DFT results

## K2AgPdF6 in Fm-3m
r²SCAN results
EFG tensor eigenvalue Vzz for K: 0.00 ×10²¹ V/m²
EFG tensor eigenvalue Vzz for Ag: 0.00 ×10²¹ V/m²
EFG tensor eigenvalue Vzz for Pd: 0.00 ×10²¹ V/m²
EFG tensor eigenvalue Vzz for F: 14.9 ×10²¹ V/m²
EFG asymmetry parameter η at the F site: 0.00

## C10H8AgClN2 in C2/c, no. 15
r²SCAN+rVV10 results
formation energy relative to the convex hull: 236 meV per atom
cohesive energy (E_coh): 5.03 eV atom⁻¹
ρ: 2.23 g/cm³

## Au4Zn2AlSn in R-3m, no. 166
r²SCAN results
PDOS(EF) of gold 5d orbitals per eV per atom of Au: 0.079
PDOS(EF) of zinc 3d orbitals per eV per atom of Zn: 0.007
PDOS(EF) of aluminum 3p orbitals per eV per atom of Al: 0.33
PDOS(EF) of tin 5s orbitals per eV per atom of Sn: 0.058
PDOS(EF) of tin 5p orbitals per eV per atom of Sn: 0.52

## La2RuIr3Ge4 in P-4m2
r²SCAN results
lightness (L*): 76
a*: -2
CIELAB b*: 5
metric chroma C*ab: 5

## In4As3Te in I-42m, no. 121
r²SCAN+rVV10 results
plasma energy ħω_p: 3.53 eV
RMS Fermi velocity: 7.01 ×10⁵ m/s
product of resistivity and mean free path: 28.8 ×10⁻¹⁶ Ω m²
smallest intraband plasma frequency: 3.25 eV
ωp,max: 3.67 eV
resistivity–mean free path product along the best axis: 27.7 ×10⁻¹⁶ Ω m²

## C10H10Cl10Cu3N2 in P-1
r²SCAN+rVV10 results
average QTAIM charge of N: -1.37 e
average QTAIM charge of H: 0.23 e
average QTAIM charge of Cu: 1.01 e
average QTAIM charge of C: 0.24 e
average QTAIM charge of Cl: -0.50 e

## Rb3YF6 in Fm-3m, no. 225
r²SCAN results
occupation n_4p per Rb atom: 6.0
band center ε_4p − E_VBM of occupied Rb states: -7.25 eV
occupation n_4d per Y atom: 1.1
band center ε_4d − E_VBM of occupied Y states: -1.20 eV
occupation n_2p per F atom: 5.7
band center ε_2p − E_VBM of occupied F states: -0.60 eV

## Sc4Co3Sb4 in Pm, no. 6
r²SCAN results
average QTAIM charge of Sc: 1.52 e
average QTAIM charge of Co: -0.48 e
average QTAIM charge of Sb: -1.16 e

## Zr6CuZn5 in Immm, no. 71
r²SCAN results
calculated band gap Eg: 0.00 eV

## BaNiGe in Pnma, no. 62
HSE results
calculated band gap Eg: 0.00 eV

## Y2TaRh4Ge3 in P-4m2, no. 115
r²SCAN results
density of states at the Fermi level with spin-orbit coupling: 0.50 per eV per atom

## Sc2AlCrS6 in R3, no. 146
r²SCAN results
incompressibility: 92 GPa

## RbP5 in Pmc21
r²SCAN+rVV10 results
elastic stiffness constant C11: 127 GPa
elastic stiffness constant C12: 7.0 GPa
elastic stiffness constant C13: 2.9 GPa
elastic stiffness constant C22: 39.0 GPa
elastic stiffness constant C23: 12.4 GPa
elastic stiffness constant C33: 42.2 GPa

## WMo6 in I4/mmm
r²SCAN results
remark: metallic, and in good metals electrons carry most of the heat
K/μ: 2.13
longitudinal sound velocity vL: 6.29 km s⁻¹
transverse speed of sound: 3.38 km s⁻¹
average sound velocity: 3.78 km s⁻¹
Debye characteristic temperature: 449 K
minimum phonon thermal conductivity: 1.2 W m⁻¹ K⁻¹

## PaNp5S6 in C2/m
r²SCAN results
density of states at the Fermi level with spin-orbit coupling: 0.66 per eV per atom

## CaRhBN in P4/nmm, no. 129
r²SCAN results
absolute value of eQV_zz/h at the nitrogen nucleus: 1.21 MHz
highest N NQR frequency: 0.904 MHz

## Ag5SbS4 in Immm
r²SCAN shifted to the HSE06 gap results
refractive index along the a axis at 589 nm: 4.06
index of refraction for b-polarized light (589 nm): 3.82
refractive index n in the crystallographic c direction at λ = 589 nm: 3.85

## RuAs3O9 in P-1
r²SCAN results
effective mass mn* for electrons 3° away from the a axis: 8.7 m_e
electron effective mass along a direction 8° from [011]: 22 m_e

## Pb2CdUO6 in P21/c, no. 14
r²SCAN results
n-type DOS effective mass: 24 m_e
effective density of states in the conduction band at room temperature: 2.9e+21 per cm³
energy difference between the first and second conduction bands: 0.00 eV
effective mass of a hole (m*h): 1.4 m_e
hole density-of-states effective mass: 2.9 m_e
effective density of states in the valence band at room temperature: 1.2e+20 per cm³

## TaPd5Cu2 in I4/mmm
r²SCAN results
incompressibility: 194 GPa

## LaCoNi2 in R3m, no. 160
r²SCAN results
absolute value of eQV_zz/h at the cobalt nucleus: 84.5 MHz
highest Co NQR frequency: 18.1 MHz

## C4H8Li2O8 in P-1, no. 2
r²SCAN results
r2SCAN band gap without spin-orbit coupling: 5.16 eV

## Sc10RuAl3 in P63/mmc, no. 194
r²SCAN results
optical dielectric constant (real part, 633 nm): -3.0
imaginary part of the dielectric constant at a wavelength of 633 nm: 22

## Ba2EuReO6 in Fm-3m, no. 225
r²SCAN results
absorption cross section per unit volume of a small sphere in water from 400 to 700 nm: 0.26 μm²/μm³
absorption cross section per unit volume of a small sphere in water from 700 to 1350 nm: 19 μm²/μm³